First-principles data

O vacancy near the interface of amorphous HfO2 on single-layer MoS2, a-HfO2 side, 4.2 Å from interface 1, site with 3 Hf nearest neighbors / TASK (remark: one site in one model; one charge is only metastable; a lower structure may be missing; the same calculation in HSE06 missed its lab check) / thermodynamic charge transition level ε(+2/+1) relative to the valence band maximum of monolayer MoS2 2.75 eV / thermodynamic charge transition level ε(+2/0) relative to the valence band maximum of monolayer MoS2 2.74 eV